* formation of MoBr2* and NH2* from Mo(NH2)Br2* on the Mo/N-terminated (001) facet of β-phase Mo2N: RPBE//rev-vdW-DF2 intrinsic activation energy of the surface step, from the adsorbed reactant 0.38 eV
* SiH3Cl* → SiH2Cl* + H* on the Si-terminated tetragonal MoSi2(112) surface: rev-vdW-DF2 (remark: this method missed its lab check) intrinsic activation energy of the surface step, from the adsorbed reactant 0.33 eV, E_TS − E(gas-phase reactant) -0.01 eV
* CN dissociation (CN* → C* + N*) on Mo(110) with atomic oxygen preadsorbed at 10.7 nm⁻², 1.12 nm² surface supercell: optB88-vdW//rev-vdW-DF2 (remark: the same calculation in rev-vdW-DF2 missed its lab check on clean surfaces' barriers; the layer has a lower arrangement that the search missed; the barrier may be far too high, as the path may not begin at the reactant's lowest pose; the surface itself rearranges; the layer rearranges into a higher form than its reference, and a lower one may exist) intrinsic activation energy of the surface step, from the adsorbed reactant 1.48 eV, ΔΔE_TS (covered − clean, each vs. gas phase) 0.91 eV
* SiI3N(C(CH3)(NCH(CH3)2))(CH(CH3)2)* decomposition to SiI3* and iPr-amd* on NiSi(111) with Ni/Si termination, iPr-amd: N,N'-diisopropylacetamidinate: r2SCAN+rVV10//rev-vdW-DF2 (remark: the same calculation in rev-vdW-DF2 missed its lab check; a lower, chelated state may have been missed; only an estimate, as no saddle converged) intrinsic activation energy of the surface step, from the adsorbed reactant 0.08 eV
* *CH3CH2CH2CH → *CH3CH2CH2C + *H on the Al/Ni-terminated NiAl(110) facet: optB88-vdW//rev-vdW-DF2 (remark: the same calculation in rev-vdW-DF2 missed its lab check) intrinsic activation energy of the surface step, from the adsorbed reactant 0.41 eV
* CCHCHCCHC(ads) → CCHCHC(ads) + CHC(ads) on O-covered Ru(0001), initial O coverage 9.8 atoms nm⁻², 1.02 nm² surface supercell: RPBE//rev-vdW-DF2 (remark: the layer rearranges into a higher form than its reference, and a lower one may exist; the barrier may be too low, as DFT didn't follow the whole path) intrinsic activation energy of the surface step, from the adsorbed reactant 1.69 eV, reverse activation barrier from the separately adsorbed products 1.36 eV, ΔΔE_TS (covered − clean, each vs. gas phase) 3.13 eV
* CH3C(O)CC(CH3)O* dissociation to CH3CCC(CH3)O* + O* over the Ru/Si-terminated CsCl-type RuSi(110) slab: RPBE//rev-vdW-DF2 intrinsic activation energy of the surface step, from the adsorbed reactant 1.62 eV
* the reaction CH2C(CH2)N* → CH2CN* + CH2* on Ni-terminated δ-Ni2Si(100) (axes b < a < c): rev-vdW-DF2 (remark: this method missed its lab check) intrinsic activation energy of the surface step, from the adsorbed reactant 1.36 eV